GaAs (space group F-43m) ([221] tensile deformation with full transverse and shear relaxation) was studied in r2SCAN, where its min. phonon freq. (15% tensile strain, small-supercell q-points, excl. Γ acoustic modes, imaginary if < 0) equals 1.99 THz.
A surface Mo atom (bonded to O and 10 Mo, and to N of the adsorbate; 1.0 Å below the adsorbate-free surface's top heavy atom) beside intact adsorbed Sn(NMe2)4 on Mo(110)-(2×1)-O (θ = 1/2, 3-fold hollow sites) (surface coverage 0.89 nm⁻²) was studied in RPBE ΔSCF on r2SCAN+rVV10 geometries (remark: its lab check passed, but had no case like this), where its Fermi-referenced Mo 3d5/2 XPS binding energy calibrated to a single measured peak equals 228.06 eV and its ΔEB(Mo 3d5/2) relative to the substrate line equals 0.17 eV.
The point defect Zn_Ga in ZnGaInO4 (space group P2/m) (ordered-cation model, N↑ − N↓ equivalent to 2 μB at q = +1 and 1 μB at q = 0, q = +1 not in its lowest-energy configuration but a metastable one) was studied in r2SCAN (remark: one charge would lose its carrier to a band; depends on the cell's size; from an extrapolated curve; such barriers missed their lab check, and real ones can be far lower), where its electron capture barrier Eb (classical, CCD, initial charge state q = +1) equals 2.10 eV, its non-radiative electron-capture barrier by Marcus theory, starting from charge state +1 equals 2.23 eV and its Marcus barrier for hole capture in charge state 0 equals 0.14 eV.
Within HSE06 on r2SCAN geometries, the recoil ejection of O from the surface of monolayer of MoS2, then modified (added O: 0.7 per nm²) (PKA: outermost O with 1 O–S bond to the surface, direction: outward normal, cell: 1.40 nm², temperature: 0 K) (remark: not checked against measurements) is found to have an energy required to fully detach neutral O without re-optimisation of any atomic positions of 3.13 eV.
Ni on Al's site in α-Al2O3 (space group R-3c) (charge +1, no free-carrier scattering, 1e20 defects/cm³, averaged over directions) was studied in HSE06 (partly with r2SCAN force constants) + T-matrix and Boltzmann transport (remark: the same calculation in r2SCAN missed its lab check on dopants that give free carriers; the defect's scattering is probably a little low), where its loss of lattice thermal conductivity (LTC) at 300 K equals 8.5 % and its defect-induced thermal resistivity at 300 K equals 2.5 m K/kW.
Within rev-vdW-DF2, the reaction CH3CH2C(O)CHCCHCHCH* → CH3CHC(O)CHCCHCHCH* + H* on Ru(0001) is found to have a breaking C-H bond distance at the TS of 1.47 Å, a ν‡ (magnitude of the imaginary frequency, fixed slab) of 856 cm⁻¹, a net charge on the adsorbate at the saddle point (Bader partitioning) of -1.27 e and a change in forward activation energy on including zero-point energy of -0.13 eV.
Tetrakis(tert-butoxo)hafnium adsorbed on a full inhibitor layer of butanethiol (bound by BuSH + OH* → C4H9S* + H2O; 3.3 per nm²) on amorphous HfO2 with 6.7 OH per nm² (1.19 nm² cell) was studied in r2SCAN+rVV10 (remark: crowded by its periodic images; one patch of a glass that a learned potential made), where its nearest molecule-to-inhibitor H-H distance equals 2.13 Å, its Hf height of the precursor above the pristine layer's top heavy atom equals 1.5 Å and its total Bader charge of the adsorbed molecule equals 0.01 e.
fcc Ir Σ9 (221)[1-10] symmetrical tilt grain boundary with O impurity (1 solute atom per 0.89 nm²) was studied in RPBE (remark: only its sign in r2SCAN was checked against measurements), where its free-surface minus interface segregation energy per solute atom (Rice-Wang, negative = embrittling), with the solute at its as-cleaved surface site equals -2.80 eV.
Within RPBE//rev-vdW-DF2, decomposition of surface-bound SiHF3 to SiF3* and H* on Ru/Si-terminated CsCl-type RuSi (110) (remark: the path may rise further; it probably has a faster way to split; only an estimate, as no saddle converged; the top lies below the separated reactants or products) is found to have a transition-state energy referenced to the vapor-phase reactant of 0.07 eV.
the gas-phase dissociative electron attachment e⁻ + TiCl(NMe2) → TiCl + NMe2⁻ was studied in B2GP-PLYP-D3(BJ)//ωB97X-D3(BJ) (remark: not checked against measurements), where its thermochemical reaction threshold ΔE(0 K) equals 3.17 eV.
Within HSE06 on r2SCAN+rVV10 geometries, 4H-structured AgNbO3 (stress-free, space group Ama2) (remark: not checked against measurements; the 4H hexagonal cell's phonons weren't tested) is found to have a calculated E_gap of 2.05 eV.
Within r2SCAN, the F_i–C_i pair in diamond cubic Si (space group Fd-3m) (charge -1, Cs symmetry, local vibrational mode: the highest of 3 found about its light atoms) (remark: further local modes may be missing) is found to have a harmonic vibrational frequency shift on substituting ¹³C for the defect's ¹²C of -31.0 cm⁻¹.
Within r2SCAN, interstitial N next to interstitial N in 4H-SiC (space group P63mc) (4H polytype, charge 0, on the C site with 4 Si at 1.89 Å) is found to have a net atomic charge from Bader analysis for one C atom 3.4 Å from the center of the defect of -2.74 e, a net atomic charge from Bader analysis for one C atom 3.5 Å from the center of the defect of -2.75 e and a net atomic charge from Bader analysis for one C atom 4.9 Å from the center of the defect of -2.76 e.
Within binary-encounter-Bethe (BEB) theory on Hartree-Fock orbitals with an ωB97M-V threshold, gaseous Ta(NtBu)(NEtMe) (name: (tert-butylimido)(ethylmethylamido)tantalum) (remark: not checked against measurements; Hartree-Fock's electronic state may differ from DFT's) is found to have a total electron-impact ionization cross section Q_ion(8 eV) of 0.565 Å², a total electron-impact ionization cross section Q_ion(10 eV) of 1.38 Å², a total electron-impact ionization cross section Q_ion(12 eV) of 2.68 Å², a total electron-impact ionization cross section Q_ion(15 eV) of 5.18 Å², a total electron-impact ionization cross section Q_ion(20 eV) of 11.0 Å² and a total electron-impact ionization cross section Q_ion(30 eV) of 19.6 Å².
Within transition-state theory on rev-vdW-DF2//r2SCAN+rVV10, the reaction [C2H3O2]* + RuCp2 → C5H5* + [C2H3O2]Ru(C5H5) (RuCp2 = bis(cyclopentadienyl)ruthenium) at a full inhibitor layer of acetic acid (bound by AcOH + OH* → C2H3O2* + H2O; 3.4 per nm²), less one molecule per cell, on a-SiO2 with a surface OH coverage of 4.1 per nm² (1.45 nm² supercell, gas pressure 10 Pa) (remark: not checked against measurements; from a constrained structure, not a true saddle; one patch of a glass that a learned potential made; the slab has a lower form; with estimated vibrations) is found to have a common logarithm of the net per-site reaction rate in s⁻¹ at 150 °C, competition from other reactions ignored of -28.8, a common logarithm of the net per-site reaction rate in s⁻¹ at 250 °C, competition from other reactions ignored of -23.4 and a common logarithm of the net per-site reaction rate in s⁻¹ at 350 °C, competition from other reactions ignored of -19.8.
Within PBE0-D3(BJ)/SMD//B3LYP-D4 with no outer waters, the aqueous equilibrium [MnF3(H2O)3]⁻ + F⁻ ⇌ [MnF4]²⁻ + 3 H2O (remark: the same calculation in ωB97M-V/SMD missed its lab check; the method's mean absolute error on like measurements is 8.8 log units) is found to have a lg K for complex formation at 25 °C of 12.9.
The band of the rock of NH2 bonded to Si (the lower in wavenumber of 2 such; 2 modes per cell) at the reacting site after the step N-H* + SiMe3(NMe2) → N-SiMe2(NMe2)* + CH4 on β-Si3N4(0001) with surface densities of 6.0 nm⁻² for NH2 and 6.0 nm⁻² for NH (computational cell 1.5 nm² in area) was studied in PBEsol (remark: not checked against measurements; the product may have lower forms; less sure, as it couples to atoms that were held; rough, from few k-points), where its IR band intensity per simulation cell (sum over both field directions parallel to the surface) equals 64 km/mol.
Within transition-state theory on r2SCAN+rVV10, the reaction SiH2Cl* → SiH* + HCl(g) (elimination from an adsorbed fragment; the group's Cl leaves with one of its own H atoms) at two bonded surface atoms (Ge-SiH2Cl and Ge-H) on H-covered Si(110) surface, apart from the reacting sites (slab model with a 1.25 nm² lateral cell) (remark: not checked against measurements; the products lie above the transition state) is found to have a log k (base 10, s⁻¹), 400 °C of -6.3, a log k (base 10, s⁻¹), 600 °C of -1.7, a log k (base 10, s⁻¹), 800 °C of 1.1 and a log k (base 10, s⁻¹), 1000 °C of 3.1.
Within CCSD(T)//ωB97X-D3(BJ), the gas-phase dissociative ionization e⁻ + SnHMe → SnH + CH3⁺ + 2 e⁻ (remark: not checked against measurements) is found to have a thermochemical reaction threshold ΔE(0 K) of 12.11 eV.
Within ωB97M-V//ωB97X-D3(BJ), the gas-phase dissociative ionization e⁻ + IrCl(CO)3 → Ir(CO)3 + Cl⁺ + 2 e⁻ (remark: not checked against measurements) is found to have a thermochemical reaction threshold ΔE(0 K) of 17.03 eV.
Sc substituting for Al at the coincidence interface of Al3Sc(111) with Si-terminated 3C-SiC(111) (ground-state site, one antisite per 1.16 nm² of interface, 4:13 surface-cell match, rotation angle 13.9°, SiC under 4.1% and 4.1% in-plane strain) was studied in r2SCAN (remark: an idealized interface, with no sites tried inside the SiC), where its volume of the Voronoi cell centred on the Sc antisite atom equals 18.0 Å^3.
Within PBEsol, Al-doped rutile TiO2 with 2 Al replacing Ti and 1 O vacancy per 16 formula units (P1 configuration, lowest in energy of those found, (101) film with biaxial strain η = +1%, ideal rutile setting, single domain at T = 0 K and constant strain) (remark: the same calculation in r2SCAN+rVV10 missed its lab check; the rutile cell can't hold a distortion that may lower it; functionals disagree over twofold along one direction; for one orientation of the dopants; the cell is polar, so this may be a frozen ferroelectric's response; undoped rutile TiO2 comes out much too soft) is found to have a smallest principal static dielectric constant εs,min of 77.7, a middle principal value of the diagonalised static permittivity tensor of 112 and a max. principal static k-value of 190.
An O atom (of a hydroxyl; neighbours Ga at 1.87 Å (which has 4 O), Ga at 1.94 Å (6 O); H at 1.007 Å; 1.01 Å from the defect) at interstitial H (charge +1; as a hydroxyl; nearest metals Ga at 2.3 Å, In at 2.4 Å, Ga at 2.5 Å, Ga at 2.8 Å and In at 3.0 Å) in a-In–Ga–Zn–O with cation ratio In:Ga:Zn = 2:1:1 (1 eV broadening, energies calibrated against the measured ZnO peak) was studied in LAK with a full core hole on r2SCAN geometries (remark: not checked against measurements; a learned potential made the glass), where its peak absorption cross section at the oxygen K edge (1st peak out of 2) equals 1.15 Mb and its σ_abs at O K-edge peak 2 of 2 equals 1.25 Mb.
O_Al in Al3Ti(110) (Al termination, depth 1.1 Å) (O moves off-site on relaxation) was studied in BEEF-vdW on rescaled rev-vdW-DF2 geometries (remark: the same calculation in rev-vdW-DF2 missed its lab check on pure metals; metastable, as a structure with a displaced host atom lies lower), where its E_sub (O from H2O(g) − H2(g), Al to Al(s)) equals 0.39 eV and its segregation energy ΔE_seg referenced to a like site 4.0 Å beneath the surface (negative values favour this site) equals -0.65 eV.
Tricarbonyl(trimethylenemethane)ruthenium adsorbed on a full inhibitor layer of CF3COOH (bound by CF3COOH → C2O2F3* + ½ H2; 5.6 per nm²) on clean TiN(100) (1.78 nm² supercell, gas pressure 10 Pa) was studied in transition-state theory on optB88-vdW//r2SCAN+rVV10 (remark: not checked against measurements; its electronic state is in doubt; with estimated vibrations), where its base-10 logarithm of the equilibrium fractional coverage of the intact adsorbate at 250 °C, without reactions equals -10.9.
Within scalar-relativistic r2SCAN, an isolated Ca⁰–Pb⁰ atom pair (lowest-energy spin-unrestricted solution found) is found to have a twice the total spin projection (2S_z) at 2.2 Å of 2.
polar orthorhombic (Pca21) Hf0.5Zr0.5O2 with Gd on 6.25% of the cation sites and compensating vacancies on 1.56% of the O sites (stress-free, one quasi-random Hf15Zr15Gd2O63 cell, uniform polarization reversal with the polar and spacer layers swapping roles) was studied in r2SCAN+rVV10, where its mean anion shift relative to the cation sublattice equals 0.533 Å and its anion effective charge Z_eff averaged over its displacement equals -1.96 e.
Within r2SCAN, an O atom (bonded to 1 In, 1 Ga and 2 Zn; 3.84 Å from the defect) at interstitial H (charge -1; as a hydroxyl; nearest metals Zn at 2.5 Å, Zn at 2.6 Å, Zn at 2.7 Å, Ga at 2.8 Å and Ga at 2.8 Å) in a-In–Ga–Zn–O with cation ratio In:Ga:Zn = 1:3:6 (remark: not checked against measurements; a learned potential made the glass; metals trap two of the electrons, and in HSE06 such forms are almost never as stable as charge +1; without the cell's charged background, about 0.2 eV higher per unit of positive charge; with the core hole its sign may differ) is found to have an initial-state O 1s core-level shift (CLS) from the mean O binding energy in the defect-free film of -0.28 eV and an O 1s BE shift (initial state only, same atom, defective minus pristine) of -0.05 eV.
Within r2SCAN-D4//ωB97X-D3(BJ), the gas-phase dissociative ionization e⁻ + SiHMe3 → SiHMe2 + CH3⁺ + 2 e⁻ (remark: not checked against measurements) is found to have a thermochemical reaction threshold ΔE(0 K) of 13.72 eV.
the gas-phase ion-pair formation e⁻ + Rh(C5Me5)(CO)2 → Rh(CO)2⁻ + C5Me5⁺ + e⁻ was studied in PBE0-D3(BJ)//ωB97X-D3(BJ) (remark: not checked against measurements), where its thermochemical reaction threshold ΔE(0 K) equals 8.28 eV.
Within r2SCAN, a vacancy of Ga next to interstitial H in wurtzite GaN (space group P63mc) (charge -1, C1 but nearly Cs symmetry, local vibrational mode: the highest of 4, mainly a stretch of N-H) is found to have a harmonic vibrational frequency of 3278 cm⁻¹, a harmonic vibrational frequency of the deuterated defect (H → D) of 2395 cm⁻¹ and a harmonic vibrational frequency with one ¹⁴N atom 1.03 Å from the defect's H replaced by ¹⁵N of 3271 cm⁻¹.
Within PW6B95-D3(BJ)//ωB97X-D3(BJ), the gas-phase protolysis Rh(C2H4)2Cp + HCl → Rh(C2H4)2Cl + CpH (remark: the same calculation in ωB97M-V missed its lab check on transition metals' reaction enthalpies) is found to have an enthalpy change of the reaction at 298 K of 87.3 kJ/mol.